Simulation summary

the RPA on a reaction (on r²SCAN's orbitals) predicts that RhZn3 [I4/mmm] has an energy to give off solid Zn by the RPA of 0.03 eV per Zn atom.